Calculated properties

Formula, Case, Theory, Result
[WCl2(OH)2(H2O)2] in aqueous solution, "octahedral, triplet", B3LYP-D4/C-PCM with 12 explicit outer waters, average first-shell W–Cl distance 2.452 Å; mean tungsten–oxygen distance for coordinated OH⁻ 1.940 Å; d_avg(W–OH₂) 2.159 Å; number of solute–H···OH₂ hydrogen bonds to the outer waters 4; number of HOH···solute hydrogen bonds from the outer waters 2
WOCl2(OH)3²⁻ ion in water solution, "octahedral, doublet", B3LYP-D4/C-PCM with 12 explicit outer waters, average first-shell W–Cl distance 2.572 Å; mean W=O distance 1.752 Å; mean tungsten–oxygen distance for coordinated OH⁻ 2.003 Å; number of solute–H···OH₂ hydrogen bonds to the outer waters 2; number of HOH···solute hydrogen bonds from the outer waters 10